Simulation summary

Calculations on the reaction O-H* + O-Mn(iPr-amd)* → (O)2Mn* + HiPr-amd (later ligand exchange; following O-H* + Mn(iPr-amd)2 → O-Mn(iPr-amd)* + HiPr-amd; the grafted Mn is bonded to one O and one OH of the surface; iPr-amd = N,N'-diisopropylacetamidinato) on amorphous SiO2 with 4.1 OH groups per square nanometer (1.45 nm² cell) with HSE06-D3(BJ)//r2SCAN+rVV10 (remark: not checked against measurements; one patch of a glass that a learned potential made) yield a reaction energy to separated products at the most favorable site found of 1.05 eV. Calculations on the reaction Mo(C6H6)2* → Mo(cyclo[CCHCHCHCHCH])(C6H6)* + H* on Si-terminated tetragonal MoSi2(112) precovered with 4.8 I per nm² (1.65 nm² cell) with r2SCAN+rVV10//rev-vdW-DF2 (remark: the same calculation in rev-vdW-DF2 missed its lab check on clean surfaces' barriers; the surface itself rearranges; the layer rearranges into a higher form than its reference, and a lower one may exist; any barrier to entering the layer is left out; only an estimate, as no saddle converged) yield a saddle-point energy with respect to the gaseous reactant of -0.27 eV.